First-principles data

Compound; Space group; Theory; Remark; Formation energy [eV per atom]
ScPdAg4; F-43m; DFT-PBEsol; -; -0.1
Ga3Al2N4Sb; R3m; PBEsol+D3(BJ); doubtful: it includes the strain energy of another functional's geometry; -0.8